According to a mean-field microkinetic model on optB88-vdW//rev-vdW-DF2 (worse than guessing on published processes), thermal ALD of MoSi2 on Mo/Si-terminated tetragonal MoSi2(110) from Mo(N(CH3)2)4, then Si2Cl6, then H2 (doses: 10 Pa for 2 s then 100 Pa for 10 s then 100 Pa for 10 s, with 5 s purges) (remark: this model missed its lab check; growth from the precursor alone may be false; the model has no sink for the precursor's carbon, so any that stays limits growth; some by-products' volatility is assumed; self-limited growth, with solid SiC favoured; the precursor alone deposits more if its residues can form a compound; growth that counts as self-limited may still rise with the dose) has a net Mo deposition per ALD cycle at 300 °C of 13 atoms/nm² and a net Si deposition per ALD cycle at 300 °C of 27 atoms/nm².